{"formula": "amorphous InGaZnO4 with a low mass density of 5.24 g cm⁻³", "case": "O atom (bonded to 1 In and 2 Zn at 1.90 to 2.01 Å), defect-free quenched configuration #6", "xc": "HSE06 on r2SCAN geometries", "remark": "such values missed their lab check; a learned potential made the glass", "quadrupole coupling C_Q of ¹⁷O [MHz]": 6.00}